DFT results

r²SCAN predicts that AuBe5-type ZrNi$_{5}$ (F-43m, no. 216) has a net magnetic moment μ of 0.26 μB per atom. r2SCAN+rVV10 with HSE06 band edges gives I-42m Cu2ZnSiTe4(001) on Pnma Sb2Se3(100) a VBM of Cu$_{2}$ZnSiTe$_{4}$ relative to Sb$_{2}$Se$_{3}$ of 1.11 eV and a CBM of Cu$_{2}$ZnSiTe$_{4}$ relative to Sb$_{2}$Se$_{3}$ of 0.645 eV. r2SCAN+rVV10 with HSE06 band edges predicts that K$_{3}$P(0001) on a rhombohedral Al$_{2}$O$_{3}$(0001) substrate has a VBM of K$_{3}$P relative to Al$_{2}$O$_{3}$ of 3.87 eV and a CBM of K$_{3}$P relative to Al$_{2}$O$_{3}$ of -3.45 eV. r2SCAN+rVV10 with HSE06 band edges predicts that SrN$_{2}$O$_{6}$(100) on a Si(100) substrate has a VBM of SrN$_{2}$O$_{6}$ relative to Si of -4.68 eV and a CBM of SrN$_{2}$O$_{6}$ relative to Si of -0.0107 eV.